When CrMn3P6Te2O24 (space group P1) is calculated with HSE06 hybrid DFT, the sizes of the largest moments within atomic spheres (Mn) is 4.16 μB and the sizes of the largest moments within atomic spheres (Cr) is 2.41 μB.
We ran HSE06 hybrid DFT on RuScCaO6 (space group P-31c) and found that its sizes of the largest moments within atomic spheres (Ru) is 0.71 μB and its sizes of the largest moments within atomic spheres (O) is 0.17 μB.